the reaction MoO(OH)Br2* + H* → MoOBr2* + H2O* on Mo(321) was studied in rev-vdW-DF2 (remark: this method missed its lab check; only an estimate, as no saddle converged; further bonds break past the saddle), where its reaction barrier referenced to the separately adsorbed reactants equals 1.30 eV.
the reaction Rh(hfac)* + O* → Rh(CF3C(O)CC(CF3)O)* + OH* on Rh(111) (hfac: hexafluoroacetylacetonate) was studied in optB88-vdW//rev-vdW-DF2 (remark: the same calculation in rev-vdW-DF2 missed its lab check), where its reaction barrier referenced to the separately adsorbed reactants equals 1.86 eV.